Computed values

Calculations on TiPtPd2Si4 (Pm) with DFT (PBEsol) yield a crystal density of 8.058 g/cm3, an average distance from each atom to its closest neighbor of 2.482 Å, an a of 5.821 Å, a lattice parameter b of 3.101 Å, a c lattice constant of 6.486 Å and a cell angle beta (conventional cell) of 90.42 degrees.
With DFT (PBE), we obtain for CdPbSeTe (P3m1) a crystal density of 5.813 g/cm3, an average distance from each atom to its closest neighbor of 2.852 Å, an a of 4.447 Å, a c lattice constant of 8.779 Å and an average distance from the Pb site to its 4 nearest neighbors of 3.134 Å.
With DFT (PBEsol), we obtain for LaNbSe4 (P-4m2) a crystal density of 6.062 g/cm3, an average distance from each atom to its closest neighbor of 2.751 Å, an a of 4.603 Å, a c lattice constant of 7.079 Å and an average distance from the La site to its 4 nearest neighbors of 2.891 Å.
Calculations on GeTiO4 (Cmmm) with DFT (PBEsol) yield a crystal density of 5.143 g/cm3, an average distance from each atom to its closest neighbor of 1.912 Å, an a of 6.404 Å, a lattice parameter b of 6.429 Å, a c lattice constant of 2.894 Å and an average distance from the Ge site to its 6 nearest neighbors of 1.907 Å.
Experiment gives unstrained RuAl (CsCl type (B2), Pm-3m) a density of 7.87 g/cm³ (theoretical density). Calculations on CsCl-type RuAl (under biaxial strain of -2% in the (001) plane) with DFT (PBEsol) yield a crystal density of 8.225 g/cm3, an average distance from each atom to its closest neighbor of 2.562 Å, a shortest Al–neighbor distance in the first coordination shell of 2.562 Å, a maximum distance from Al to its first-shell neighbors of 2.562 Å and a strain along the (001) plane normal of 2.084 %.
With DFT (PBEsol), we obtain for C3Si2 (R3m) a crystal density of 3.160 g/cm3, an average distance from each atom to its closest neighbor of 1.732 Å, an a of 2.991 Å, a c lattice constant of 37.53 Å and an average distance from the C site to its 4 nearest neighbors of 1.796 Å.
Calculations on GeSiO4 (F-43m) with DFT (PBEsol) yield a crystal density of 2.412 g/cm3, an average distance from each atom to its closest neighbor of 1.628 Å, an a of 7.684 Å and an average distance from the Ge site to its 4 nearest neighbors of 1.716 Å.
With DFT (PBEsol), we obtain for ScYAl2N4 (P2/m) a crystal density of 4.802 g/cm3, an average distance from each atom to its closest neighbor of 2.141 Å, an a of 5.322 Å, a lattice parameter b of 3.117 Å, a c lattice constant of 5.398 Å and a cell angle beta (conventional cell) of 109.7 degrees.
With DFT (PBE), we obtain for Cs2AgAuI3Cl3 (Amm2) (Amm2 order with 67% unlike pairs) a crystal density of 4.494 g/cm3, an average distance from each atom to its closest neighbor of 2.784 Å, an a of 11.66 Å, a lattice parameter b of 12.06 Å and a c lattice constant of 11.11 Å.
Calculations on Co2CS (Pmn21) with DFT (PBE) yield a crystal density of 6.070 g/cm3, an average distance from each atom to its closest neighbor of 1.964 Å, an a of 2.766 Å, a lattice parameter b of 6.187 Å, a c lattice constant of 5.178 Å and an average distance from the S site to its 4 nearest neighbors of 2.260 Å.
Experiment gives PbSnO3 (phase not stated) a density of 8.1 g/cm³. Calculations on PbSnO3 (I4/m) with DFT (PBE) yield a crystal density of 6.899 g/cm3, an average distance from each atom to its closest neighbor of 2.062 Å, an a of 13.53 Å, a c lattice constant of 3.936 Å and an average distance from the Sn site to its 4 nearest neighbors of 2.042 Å.
With DFT (PBEsol), we obtain for CdZn4O5 (Imm2) a crystal density of 5.981 g/cm3, an average distance from each atom to its closest neighbor of 1.992 Å, an a of 3.275 Å, a lattice parameter b of 16.57 Å, a c lattice constant of 4.646 Å and an average distance from the Cd site to its 4 nearest neighbors of 2.186 Å.